Simulation summary

B2GP-PLYP-D3(BJ)//ωB97X-D3(BJ) gives the gas-phase dissociative ionization e⁻ + Mo(MeCp) → Mo⁺ + MeCp + 2 e⁻ (remark: not checked against measurements) a reaction threshold energy from thermochemistry at 0 K of 9.34 eV.
B2GP-PLYP-D3(BJ)//ωB97X-D3(BJ) gives the reaction S₃(g) + e⁻ → S₂⁻(g) + S(g) (parent molecule: trisulfur) (remark: not checked against measurements) a reaction threshold energy from thermochemistry at 0 K of 0.92 eV.
CCSD(T)//ωB97X-D3(BJ) gives dissociative electron ionisation of an isolated Se(SiH₃)₂ molecule into Se(SiH₃)⁺, neutral SiH₃ and 2 outgoing electrons (remark: not checked against measurements) a reaction threshold energy from thermochemistry at 0 K of 12.34 eV.
B2GP-PLYP-D3(BJ)//ωB97X-D3(BJ) gives the gas-phase dissociative ionization e⁻ + WF5(NH2) → WF5 + NH2⁺ + 2 e⁻ (remark: not checked against measurements) a reaction threshold energy from thermochemistry at 0 K of 14.52 eV.
CCSD(T)//ωB97X-D3(BJ) predicts that the fragmentation of gaseous SeO₂(OH)₂ into SeO₂(OH) and OH⁻ upon electron capture (remark: not checked against measurements) has a reaction threshold energy from thermochemistry at 0 K of 1.16 eV.
r²SCAN-D4//ωB97X-D3(BJ) gives the reaction RhH₂Cl(g) + e⁻ → RhHCl⁺(g, rearranged) + H⁻(g) + e⁻ (remark: not checked against measurements; a species has a lower, rearranged form) a reaction threshold energy from thermochemistry at 0 K of 10.48 eV.
PBE0-D3(BJ)//ωB97X-D3(BJ) gives the gas-phase dissociative ionization e⁻ + HfEt → Hf⁺ + C2H5 + 2 e⁻ (remark: not checked against measurements; an atom's spin-orbit lowering may be too small) a reaction threshold energy from thermochemistry at 0 K of 9.27 eV.
PBE0-D3(BJ)//ωB97X-D3(BJ) predicts that the gas-phase ion-pair formation e⁻ + Al(iPr)Cl → Al(iPr)⁺ + Cl⁻ + e⁻ (remark: not checked against measurements) has a reaction threshold energy from thermochemistry at 0 K of 7.35 eV.
r²SCAN-D4//ωB97X-D3(BJ) gives the dissociative attachment process e + MoO₂HCl → Cl⁻ + MoO₂H in the gas phase (remark: not checked against measurements) a reaction threshold energy from thermochemistry at 0 K of 1.02 eV.
r²SCAN-D4//ωB97X-D3(BJ) predicts that the gas-phase dissociative ionization e⁻ + NiCl2(cod) → NiCl(cod) + Cl⁺ + 2 e⁻ (cod: 1,5-cyclooctadiene) (remark: not checked against measurements; the double hybrid and the other functionals disagree) has a reaction threshold energy from thermochemistry at 0 K of 15.69 eV.
ωB97M-V//ωB97X-D3(BJ) gives the gas-phase dissociative electron attachment e⁻ + SFCl → SCl + F⁻ (remark: not checked against measurements) a reaction threshold energy from thermochemistry at 0 K of 0.25 eV.
PBE0-D3(BJ)//ωB97X-D3(BJ) gives the appearance of Cl⁺ from gaseous GeCl(OH) under electron impact (co-products: Ge(OH) + 2 e⁻) (remark: not checked against measurements) a reaction threshold energy from thermochemistry at 0 K of 17.26 eV.